Computed values

crystal, method, remark, result
surface dissociation step H2(ad) → 2 H(ad) on rhodium(211), harmonic transition-state theory on optB88-vdW//rev-vdW-DF2, the same calculation in rev-vdW-DF2 missed its lab check on barriers; it probably has a faster way to split, "log10 of the forward rate constant in s⁻¹ (200 °C) 13.0; log10 of the forward rate constant in s⁻¹ (300 °C) 13.1; log10 of the forward rate constant in s⁻¹ (400 °C) 13.1; log10 of the backward rate constant in s⁻¹ (300 °C, per site at unit coverages) 8.9; log10 of the reaction probability per collision from the gas (300 °C) 0.0"
CH3CH2CH2CH3_ads → CH3CH2CH2CH2_ads + H_ads on aluminum-terminated Al3Ti(110), harmonic transition-state theory on optB88-vdW//rev-vdW-DF2, the same calculation in rev-vdW-DF2 missed its lab check on barriers, "log10 of the forward rate constant in s⁻¹ (200 °C) -4.4; log10 of the forward rate constant in s⁻¹ (300 °C) -1.6; log10 of the forward rate constant in s⁻¹ (400 °C) 0.4; log10 of the backward rate constant in s⁻¹ (300 °C, per site at unit coverages) 3.2; log10 of the reaction probability per collision from the gas (300 °C) -13.5"
reaction Mo((CH3)3CN)2(CH3)Cl* → Mo((CH3)3CN)2Cl* + CH3* on Mo(110), harmonic transition-state theory on RPBE//rev-vdW-DF2, a ligand is bound by another atom than usual; further bonds break past the saddle, log10 of the forward rate constant in s⁻¹ (200 °C) 11.1; log10 of the forward rate constant in s⁻¹ (300 °C) 11.4; log10 of the forward rate constant in s⁻¹ (400 °C) 11.7
decomposition of the AlCl adsorbate to Al and Cl adatoms on copper (111), harmonic transition-state theory on r2SCAN+rVV10//rev-vdW-DF2, the same calculation in rev-vdW-DF2 missed its lab check on barriers, "log10 of the forward rate constant in s⁻¹ (200 °C) 2.2; log10 of the forward rate constant in s⁻¹ (300 °C) 4.1; log10 of the forward rate constant in s⁻¹ (400 °C) 5.3; log10 of the backward rate constant in s⁻¹ (300 °C, per site at unit coverages) 11.4; log10 of the reaction probability per collision from the gas (300 °C) 0.0"
the reaction CH2OH* → CHOH* + H* on Ru(10-15), harmonic transition-state theory on optB88-vdW//rev-vdW-DF2, the same calculation in rev-vdW-DF2 missed its lab check on barriers, "log10 of the forward rate constant in s⁻¹ (200 °C) 9.3; log10 of the forward rate constant in s⁻¹ (300 °C) 10.0; log10 of the forward rate constant in s⁻¹ (400 °C) 10.6; log10 of the backward rate constant in s⁻¹ (300 °C, per site at unit coverages) 7.5"
C2H2(a) → CHC(a) + H(a) on RhAl(110)-Al/Rh, harmonic transition-state theory on rev-vdW-DF2, this method missed its lab check on barriers, "log10 of the forward rate constant in s⁻¹ (200 °C) -0.3; log10 of the forward rate constant in s⁻¹ (300 °C) 2.3; log10 of the forward rate constant in s⁻¹ (400 °C) 4.1; log10 of the backward rate constant in s⁻¹ (300 °C, per site at unit coverages) 4.6; log10 of the reaction probability per collision from the gas (300 °C) 0.0"
reaction Ni(CH2CHCH2)(Cp)* + O* → Ni(CH2CHCH)(Cp)* + OH* on Ni(111), harmonic transition-state theory on r2SCAN+rVV10//rev-vdW-DF2, the same calculation in rev-vdW-DF2 missed its lab check on barriers, "log10 of the forward rate constant in s⁻¹ (200 °C, per site at unit coverages) 4.7; log10 of the forward rate constant in s⁻¹ (300 °C, per site at unit coverages) 6.0; log10 of the forward rate constant in s⁻¹ (400 °C, per site at unit coverages) 7.0; log10 of the backward rate constant in s⁻¹ (300 °C, per site at unit coverages) -9.5"
the reaction Ir(Cp)* → Ir(cyclo[CCHCHCHCH])* + H* on Al/Ir-terminated IrAl(110), harmonic transition-state theory on r2SCAN+rVV10//rev-vdW-DF2, the same calculation in rev-vdW-DF2 missed its lab check on barriers, "log10 of the forward rate constant in s⁻¹ (200 °C) 1.8; log10 of the forward rate constant in s⁻¹ (300 °C) 3.6; log10 of the forward rate constant in s⁻¹ (400 °C) 4.8; log10 of the backward rate constant in s⁻¹ (300 °C, per site at unit coverages) 4.4"